Simulation summary

We ran LDA on CuGaSe2 in P-4m2 (remark: doubtful) and found that its C44 is 44.60 GPa, its Voigt-Reuss-Hill Poisson ratio ν_VRH is 0.318, its aggregate compressional wave velocity VP is 4.553 km/s, its vt (polycrystal) is 2.352 km/s and its Debye temperature from elastic constants is 283.6 K. Measurements on CuGaSe2 (chalcopyrite, I-42d) find a Debye temperature of 275 K. We ran PBE on Cs4PBr in R-3m and found that its C44 is 3.86 GPa.